Calculated properties

| Crystal | Symmetry | Method | Result |
|---|---|---|---|
| tetragonal In₅Te₄Br | I4/mmm | DFT-r2SCAN | theoretical density 6.16 g/cc; formation energy with respect to competing phases 104 meV/atom; E_coh 2.67 eV atom⁻¹; DOS(EF) 0.37 per eV per atom |
| rhombohedral Ge₂TeI₂ | R3̄m | DFT-r2SCAN | theoretical density 5.27 g/cc; formation energy with respect to competing phases 43 meV/atom; E_coh 2.68 eV atom⁻¹ |